Computed values

amorphous SiO2 with 4.1 OH per nm², reaction OH* + EtSH → SEt* + H2O (surface group's replacement), 1.45 nm² cell
functional: r2SCAN+rVV10
remark: one patch of a glass that a learned potential made
Si–S distance for the bond formed in the reaction, in the product: 2.10 Å
H–O distance for the bond formed in the reaction, in the product: 0.98 Å

β-Si3N4(0001) with 6.0 × 10¹⁴ NH2/cm² and 6.0 × 10¹⁴ NH/cm², etch step (*N)2(*NH)SiF + H2S(g) → (*N)2SiF(SH)···*NH2 (H2S adding across the Si-N back bond (to *NH)), in-plane cell area of 1.50 nm²
functional: r2SCAN+rVV10
final-state length of the newly formed Si–S bond: 2.40 Å
final-state length of the newly formed N–H bond: 1.05 Å